An H atom (neighbours Zn at 1.72 Å (which has 3 O), In at 1.99 Å (5 O); nearest O at 2.83 and 2.83 Å) at an O vacancy holding one H (charge -1; as H on metal; the missing O was bonded to 2 In and 2 Zn; nearest metals Zn at 2.1 Å, In at 2.2 Å, In at 2.3 Å, Zn at 2.3 Å and Ga at 3.4 Å) in reduced-density amorphous InGaZnO4 (ρ = 5.24 g cm⁻³) was studied in DFT-r2SCAN (remark: such values missed their lab check, which had only other elements; a learned potential made the glass; it may ionize in a larger cell; metals trap two of the electrons, and in HSE06 such forms are almost never as stable as charge +1), where its quadrupole coupling C_Q of ²H equals 0.054 MHz and its field-gradient asymmetry η equals 0.15.
The Al_Si-S_O complex in α-quartz silica (charge 0, C1 symmetry, atom: the defect's Al, with 3 O and 1 S as neighbours) was studied in HSE06 at r2SCAN's lattice, where its single-atom (Einstein) wavenumber (stiffest axis, with all other atoms held) equals 643 cm-1.
Within RPBE//r2SCAN+rVV10, the reaction Zr* + 4 F* + 3 C2H6(g) → Zr vacancy + ZrF(C2H5)3(g) + 3 HF(g) at a top Zr atom (originally bonded to 6 F) on (100) crystal plane of beta-phase ZrF4, as a surface (A = 1.54 nm² per surface cell) (remark: r2SCAN+rVV10 missed its lab check on which materials etch) is found to have an overall reaction energy per atom removed of 8.33 eV.
Within harmonic transition-state theory on r2SCAN+rVV10//rev-vdW-DF2, the dissociation of adsorbed cyclo[CH2CHCHCHCHCH] into adsorbed C6H6 and H on the Ru(10-11) surface (remark: the same calculation in rev-vdW-DF2 missed its lab check on barriers; the saddle is mainly another motion than the bond's breaking) is found to have a log10 of the forward rate constant in s⁻¹ (200 °C) of 10.6, a log10 of the forward rate constant in s⁻¹ (300 °C) of 10.9, a log10 of the forward rate constant in s⁻¹ (400 °C) of 11.1 and a log10 of the backward rate constant in s⁻¹ (300 °C, per site at unit coverages) of 2.0.